Simulation summary

- reaction CCN* → CN* + C* on the Si-terminated tetragonal WSi$_2$(112) surface: harmonic transition-state theory on r²SCAN+rVV10//rev-vdW-DF2 (remark: the same calculation in rev-vdW-DF2 missed its lab check on barriers) log10 of the forward rate constant in s⁻¹ (200 °C) -6.0, log10 of the forward rate constant in s⁻¹ (300 °C) -2.6, log10 of the forward rate constant in s⁻¹ (400 °C) -0.1
- interstitial O in amorphous In-Ga-Zn oxide (In:Ga:Zn = 3:2:1), at a site where it rests at charge 0 as a peroxide ion, with O bonded to In at 2.13 Å, and O bonded to In at 2.26 Å, In at 2.36 Å, In at 2.37 Å: DFT-HSE06 (remark: a learned potential made the glass; not checked against measurements, and a related check on crystals missed; a single hole may be bound too weakly; one site in one model) transition level below conduction band (0/-1) -0.19 eV, transition level below conduction band (-1/-2) 1.39 eV, transition level above valence band (0/-1) 2.60 eV, transition level above valence band (-1/-2) 1.02 eV
- acetylacetone (enol) adsorbed on bare β-Si3N4(0001), coverage 0.67 per nm², reacted: split into C5H7O2 (on N and Si) and H (on N), 1 O-H bond opened: HSE06-D3//r²SCAN+rVV10 (remark: not checked against measurements; the surface is metastable, as it has a lower form; other products may be lower) reactive adsorption energy from the gas (negative if exothermic) -7.80 eV
- gas-phase reaction Hf(NHEt)(NMe2)3 → Hf(NH2)(NMe2)3 + C2H4: transition-state theory on ωB97M-V//PBE0-D3(BJ) (remark: not checked against measurements) log10 of the high-pressure rate constant in s⁻¹ (200 °C) -17.7, log10 of the high-pressure rate constant in s⁻¹ (300 °C) -12.3, log10 of the high-pressure rate constant in s⁻¹ (400 °C) -8.4
- SiOCH, modeled as methylated amorphous SiO$_2$ with 2.8 Si-CH$_3$ and 1.4 OH per nm², reaction [C4H10O3Si]H* + RuO4 → [C4H10O3Si]RuO3(OH)* at a full inhibitor layer of butyltrihydroxysilane (bound by Si(nBu)(OH)3 → SiC4H11O3* + H*; 2.8 per nm²), less one molecule per cell,, in-plane cell area 1.45 nm², pressure of the gas 10 Pa: transition-state theory on rev-vdW-DF2//r²SCAN+rVV10 (remark: not checked against measurements; an unconfirmed saddle; one patch of a glass that a learned potential made; the slab may have a lower form; with estimated vibrations) log10 of the rate constant of the reaction from the adsorbed state in s⁻¹ (250 °C) -1.0
- gas-phase reaction AlEt2Cl + HF → AlEt2F + HCl: PBE0-D3(BJ) reaction enthalpy at 298 K -13.8 kJ/mol, reaction entropy at 298 K and 1 bar 8 J/(mol K)
- acetylacetone (enol) adsorbed on Co(0001), with a full layer of H in fcc hollows, 1.19 intact molecules per nm²: r²SCAN+rVV10 net Bader charge on the adsorbate -0.01 e, work function change on adsorption -0.38 eV, magnitude of the adsorbate's Hirshfeld spin moment 0.00 μB
- amorphous silicon oxyfluoride (SiOF) whose F atomic fraction is 7% (represented by Si$_{36}$F$_8$O$_{68}$), one Xe atom, diffusion bottleneck in a single cell, its center 2.28 Å from the closest atom of the guest-free glass, closest contact d(Xe–O) = 3.02 Å: r²SCAN+rVV10 (remark: the glass is a bond-switching model) length of the hop over the barrier 4.4 Å, largest net move of an atom of the glass in the hop over the barrier 0.8 Å, barrier of that single hop from its shallower side (at coarser settings) 0.30 eV, barrier of that single hop from its deeper side (at coarser settings) 0.45 eV
- breakdown of CCHC already adsorbed on nickel (111) into CHC* and adsorbed C: optB88-vdW//rev-vdW-DF2 (remark: the same calculation in rev-vdW-DF2 missed its lab check) activation barrier from the adsorbed reactant 1.28 eV
- bilayer-stepped 4H-SiC(000-1), otherwise H-saturated, reaction CH3* + H* → CH2* + H2(g) (elimination from an adsorbed fragment; the group's H leaves with the other site's H, and its C atom bonds to that site) at an atom of a step's edge and a top atom bonded to it (Si-CH3 and C-H), 2.62 nm² supercell: transition-state theory on HSE06-D3(BJ)//r²SCAN+rVV10 (remark: not checked against measurements) log10 of the rate constant of crossing the barrier in s⁻¹ (1100 °C) -1.7, log10 of the rate constant of crossing the barrier in s⁻¹ (1350 °C) 0.9, log10 of the rate constant of crossing the barrier in s⁻¹ (1600 °C) 2.8
- the gas-phase reaction [Hf(NEtMe)4]2 → 2 Hf(NEtMe)4: r²SCAN-D4//PBE0-D3(BJ) (remark: not checked against measurements) dissociation enthalpy at 298 K 41.5 kJ/mol
- alpha-gallium nitride, germanium atom occupying a gallium lattice site: DFT-HSE06 (remark: this method missed its lab check) highest stable charge 1 e, lowest stable charge 0.00 e